Task: estimate the optB88-vdW//r²SCAN+rVV10 result for the reaction MoCl5 → MoCl5* (between the inhibitors) at a full inhibitor layer of iodoethane (bound by EtI → C2H4* + I* + ½ H2; 2.7 per nm²) on bare tungsten(110) (1.48 nm² cell) (remark: not checked against measurements; the adsorbed precursor is ionized, so this holds only at about one per cell; the inhibitors move aside, over an unknown barrier; the top may be a constrained point on the way into the layer).
Answer: ΔE‡ (from the adsorbed state) 0.18 eV

Q: What does rev-vdW-DF2//r²SCAN+rVV10 give for the reaction GeH4(g) + Cl* → H* + GeH3Cl(g) (exchange with a surface group; the two bonds swap partners) at a surface Si atom on Cl-covered Si(111) (1.15 nm² cell) (remark: not checked against measurements)?
A: The transition-state energy relative to the adsorbed state is 2.05 eV, the energy of the transition state above the separated reactants is 1.91 eV, the reverse activation energy from the adsorbed products is 1.95 eV and the overall activation energy, largest rise from any state to a later one, with desorption included is 2.05 eV.

Q: What does r²SCAN+rVV10 give for the reaction H(g) + CH3* → CH4(g) (abstraction by a radical) at a surface C atom on otherwise H-terminated 4H-SiC(000-1) (a neighbouring C bears H, 0.98 nm² cell) (remark: this method missed its lab check on barriers)?
A: The transition-state energy above the adsorbed reactants is 0.95 eV, the ΔETS (vs. separated reactants) is 0.92 eV, the reverse activation energy relative to the adsorbed products is 2.13 eV and the overall activation energy (maximum energy increase from any state to any later state, including desorption) is 0.95 eV.

Task: estimate the rev-vdW-DF2//r²SCAN+rVV10 result for the reaction BuSH → SBu* + H* (by S-H scission; BuSH = butanethiol) on bare iridium(111) (1.02 nm² cell) (remark: r2SCAN+rVV10 missed its lab check on barriers).
Answer: ΔE‡ (from the adsorbed state) 0.24 eV and saddle-point energy relative to the isolated reactants -1.41 eV

Task: estimate the RPBE//r²SCAN+rVV10 result for the etch step (*Si)2(*SiH)GeF + HF(g) → (*Si)(*SiH)GeF2 + *SiH (HF breaking the Ge-Si back bond) on Si0.5Ge0.5(100) (2×1) reconstruction with one H on each atom of the dimers (at a site where one Ge atom starts bonded to F at 1.76, Si at 2.40, Si at 2.41, Si at 2.45 Å, 1.22 nm² cell) (remark: r2SCAN+rVV10 missed its lab check on barriers; one random arrangement of the alloy).
Answer: ΔE‡ relative to the adsorbed state 1.78 eV, ΔETS (relative to the separated reactants) 1.59 eV and transition-state energy relative to the final state, ETS − EFS 1.30 eV

Task: estimate the r²SCAN on r²SCAN+rVV10 geometries result for the reaction Ge-O + H2O → Ge-OH + H-O of one molecule with one Ge-O bond in amorphous GeO2 network (at one 1.75 Å bond picked as typical, with the attacked Ge bonded to 4 O, and the leaving O to 2 Ge at an angle of 122° to the bond) (remark: barely checked against measurements; a learned potential made the glass; other bonds change too; probably about 0.2 eV too low, to judge by coupled cluster on molecules; includes the molecule's move from another atom, where it may react more easily; the attacked bond doesn't fully break).
Answer: reaction barrier measured from the molecule's most stable state beside the bond 1.37 eV

Task: estimate the HSE06-D3(BJ)//r²SCAN+rVV10 result for the etch step (*NH)(*O)SiF2 + HCl(g) → (*O)SiClF2···*NH2 (HCl adding across the Si-N back bond; once the site has reacted with 1 HF) on amorphous Si2N2O with 1.7 NH2, 3.4 OH and 3.4 NH per nm² (at the Si that starts bonded to F at 1.58, F at 1.60, O at 1.62 and N at 1.68 Å, 1.18 nm² cell) (remark: r2SCAN+rVV10 missed its lab check on barriers; a higher saddle may lie on the way; a lower path may exist; its edge-sharing tetrahedra may be unusually reactive; one patch of a glass that a learned potential made; one site of one small amorphous model; other bonds change too; the saddle covers only a later part of the step; the surface is metastable, as it has a lower form).
Answer: barrier height above the first point on the reaction path 0.70 eV and ΔETS vs. isolated reactants -0.15 eV

Q: What does rev-vdW-DF2//r²SCAN+rVV10 give for the reaction O-AlMe(OiPr)* + O3 → O-Al(OiPr)(CH2-OOOH)* (oxidant's insertion; following O-H* + AlMe2(OiPr) → O-AlMe(OiPr)* + CH4; the grafted Al is bonded to one O and one OH of the surface) on α-cristobalite SiO2(101) with single silanols (one OH per surface Si) at 4.9 per nm² (1.63 nm² cell) (remark: not checked against measurements; one determinant describes ozone poorly)?
A: The transition-state energy relative to the adsorbed state is 0.68 eV, the energy of the transition state above the separated reactants is 0.32 eV, the reverse barrier height Eb,rev is 1.92 eV and the energetic span of the reaction path (largest rise from any state to a later one) is 0.68 eV.

Task: estimate the rev-vdW-DF2//r²SCAN+rVV10 result for the reaction HfCpCl3 → Hf(C5H5)Cl2* + Cl* (HfCpCl3 = trichloro(cyclopentadienyl)hafnium) on amorphous MoO3 with an OH density of 4.1 nm⁻², as a model of native Mo oxide (1.46 nm² cell) (remark: r2SCAN+rVV10 missed its lab check on barriers; from a constrained structure, not a true saddle; one patch of a glass that a learned potential made).
Answer: ΔE‡ (from the adsorbed state) 0.51 eV and saddle-point energy relative to the isolated reactants -0.43 eV

Q: What does rev-vdW-DF2//r²SCAN+rVV10 give for the ligand transfer F* + AlCl(CH3)2 → Cl* + AlF(CH3)2, which hands Cl to a top Ga atom (originally bonded to 6 F) on GaF3(01-12) at its sixfold site (2.01 nm² cell) (remark: r2SCAN+rVV10 missed its lab check on barriers; a higher saddle may lie on the way; a lower path may exist)?
A: The forward activation energy, relative to the initial state (IS) is 0.88 eV, the ΔETS (relative to the separated reactants) is -1.11 eV, the reverse activation energy from the adsorbed products is 1.58 eV and the overall energy barrier, desorption included (largest energy rise from any state to any later state) is 2.22 eV.

Task: estimate the r²SCAN+rVV10 result for the reaction Si-O + H2O → Si-OH + H-O of one molecule with one Si-O bond in porous low-k organosilicate glass (SiCOH) with two methyl groups per three Si atoms (simulated as Si27C18O45H54) (at the bond with the lowest transition state found) (remark: barely checked against measurements; the glass is a bond-switching model; probably about 0.2 eV too low, to judge by coupled cluster on molecules).
Answer: reaction barrier measured from the molecule's most stable state beside the bond 1.35 eV

Task: estimate the r²SCAN+rVV10 result for the reaction aniline → C6H6N* + H* (by C-H scission) on bare copper(100) (1.01 nm² cell) (remark: this method missed its lab check on barriers).
Answer: ΔE‡ (from the adsorbed state) 1.39 eV and saddle-point energy relative to the isolated reactants -0.03 eV

Task: estimate the RPBE//r²SCAN+rVV10 result for the reaction MoO2Cl* → MoO2* + Cl* (further dissociation; following MoO2Cl2 → MoO2Cl* + Cl*; the grafted Mo is bonded to three Rh of the surface) on clean (111) surface of Rh (0.99 nm² cell) (remark: not checked against measurements; its electronic state is in doubt; r2SCAN+rVV10's magnetism here may be an artefact).
Answer: activation barrier 0.67 eV and reverse barrier height Eb,rev 0.01 eV

Task: estimate the ωB97M-V//r²SCAN+rVV10 result for the reaction O-H* + Ru(EtCp)(dmpd) → O-Ru(EtCp)* + Hdmpd (Ru(EtCp)(dmpd) = (2,4-dimethylpentadienyl)(ethylcyclopentadienyl)ruthenium) on a-Ta2O5 with a surface OH coverage of 4.7 per nm² (1.27 nm² cell) (remark: r2SCAN+rVV10 missed its lab check on barriers; a lower path may exist; one patch of a glass that a learned potential made; the saddle may be that of another motion; the slab has a lower form).
Answer: ΔE‡ (from the adsorbed state) 0.77 eV and saddle-point energy relative to the isolated reactants -0.80 eV

Task: estimate the PBE0-D3(BJ) on r²SCAN+rVV10 geometries result for the reaction Si-C + H2O → Si-OH + H-C of one molecule with one Si-C bond in amorphous SiCN:H dielectric whose H atomic fraction is 21% (represented by Si46N32C26H28) (at one 1.9 Å bond picked as typical, with the attacked Si bonded to 2 N and 2 C, and the leaving C to 2 H and 2 Si at angles of 107°, 110° and 112° to the bond) (remark: barely checked against measurements; the glass is a bond-switching model; other bonds change too; this glass's gap and easiest reactions may be those of defects; probably about 0.2 eV too low, to judge by coupled cluster on molecules; includes the molecule's move from another atom, where it may react more easily).
Answer: reaction barrier measured from the molecule's most stable state beside the bond 1.44 eV

Q: What does HSE06-D3(BJ)//r²SCAN+rVV10 give for the reaction O-H* + InEt3 → O-InEt2* + C2H6 (first ligand exchange) on hydroxylated rutile SnO2(110) at terminal and bridging OH coverages of 4.7 and 4.7 per nm² (1.29 nm² cell) (remark: r2SCAN+rVV10 missed its lab check on barriers; a lower path may exist; other bonds change too; sensitive to the slab's thickness)?
A: The transition-state energy relative to the adsorbed state is 0.24 eV, the energy of the transition state above the separated reactants is -0.82 eV, the reverse activation energy from the adsorbed products is 1.67 eV and the overall activation energy, largest rise from any state to a later one, with desorption included is 0.29 eV.

Q: What does r²SCAN+rVV10 give for the reaction C4H12NOSi* + H2 → C4H13NOSi + H* at a full inhibitor layer of bis(dimethylamino)dimethylsilane (bound by SiMe2(NMe2)2 + H* → SiC4H12N* + C2H7N; 1.4 per nm²) on Cu2O(100) with bridging OH at an areal density of 5.6/nm², standing in for copper's native oxide (1.43 nm² cell) (remark: this method missed its lab check on layers' densities and losses)?
A: The ΔE‡ (from the adsorbed state) is 0.91 eV, the saddle-point energy relative to the isolated reactants is 0.84 eV, the reaction energy from the separated reactants to the adsorbed products is 0.71 eV, the overall energy change of reaction from isolated reactants to isolated products is 0.91 eV and the desorption energy of the gaseous by-product is 0.20 eV.

Task: estimate the optB88-vdW//r²SCAN+rVV10 result for the reaction Mo(cht)(CO)2* + H2 → MoH(CO)2(cht·H)* on a-Si3N4 (NH2: 4.3 nm⁻², NH: 4.3 nm⁻²) after Mo(cht)(CO)3(g) → Mo(cht)(CO)2(ads) + CO(g) (1.16 nm² cell) (remark: not checked against measurements; a lower path may exist; its edge-sharing tetrahedra may be unusually reactive; one patch of a glass that a learned potential made; the slab has a lower form).
Answer: ΔE‡ (from the adsorbed state) 1.23 eV and saddle-point energy relative to the isolated reactants 1.13 eV

Task: estimate the rev-vdW-DF2//r²SCAN+rVV10 result for the reaction HfCl4 → HfCl3* + Cl* (dissociative adsorption) on bare hexagonal La2O3(0001) (1.20 nm² cell) (remark: r2SCAN+rVV10 missed its lab check on barriers; a lower path may exist; the saddle may be that of another motion).
Answer: transition-state energy relative to the adsorbed state 0.60 eV, energy of the transition state above the separated reactants -1.80 eV and reverse barrier height Eb,rev 0.04 eV

Task: estimate the rev-vdW-DF2//r²SCAN+rVV10 result for the reaction O-H* + SiH3(NiPr2) → O-SiH3* + HNiPr2 (first ligand exchange) on Ge(100)-(2×1), OH + H on every dimer, non-alternating (all OH on the same side of the dimer row) (1.28 nm² cell) (remark: r2SCAN+rVV10 missed its lab check on barriers; a higher saddle may lie on the way).
Answer: transition-state energy relative to the adsorbed state 0.43 eV and energy of the transition state above the separated reactants -0.26 eV

Q: What does ωB97M-V//r²SCAN+rVV10 give for the reaction NH3(g) → NH2* + H* (dissociative adsorption; NH2 goes to the Al atom and H to the N atom) at two bonded surface atoms (bare Al and bare N) on GaN(10-10) clean surface (1.32 nm² cell) (remark: r2SCAN+rVV10 missed its lab check on barriers)?
A: The transition-state energy relative to the adsorbed state is 0.90 eV and the energy of the transition state above the separated reactants is -1.05 eV.

Q: What does ωB97M-V//r²SCAN+rVV10 give for the reaction butanal → C4H7O* + H* (as an enolate) on monoclinic ZrO2(-111), hydroxylated (4.5 bridging OH per nm²) (1.33 nm² cell) (remark: r2SCAN+rVV10 missed its lab check on barriers; includes a rearrangement of the surface)?
A: The ΔE‡ (from the adsorbed state) is 0.74 eV.

Task: estimate the r²SCAN+rVV10 result for the etch step *TiF2 + *O + HF(g) + H2O(g) → *TiF2-F + *O-H + H2O(g) (HF splitting its H-F bond over TiF2 and O, with H2O as the proton's relay) on fluorinated anatase TiO2(101), with 5.2 terminal F and 5.2 bridging F per nm² (1.16 nm² cell) (remark: not checked against measurements; a higher saddle may lie on the way; the saddle covers only a later part of the step).
Answer: ΔE‡ relative to the adsorbed state 0.66 eV, ΔETS (relative to the separated reactants) -0.31 eV and overall energy barrier, desorption included (largest energy rise from any state to any later state) 1.40 eV

Q: What does r²SCAN+rVV10 give for the reaction Sn (second layer) + Si (top layer) → Sn (top layer) + Si (second layer) (direct exchange between the top two layers; the two bonded atoms swap places directly, with no adatom or vacancy to help) on H-terminated Si(001)-(2×1) under +3.0% in-plane strain (2.51 nm² cell) (remark: not checked against measurements)?
A: The activation barrier is 3.23 eV, the reverse barrier height Eb,rev is 3.06 eV and the energetic span of the reaction path (largest rise from any state to a later one) is 3.23 eV.